When TaNb2P3 in I41md is calculated with HISS, the calculated electronic band gap is 0.0 eV.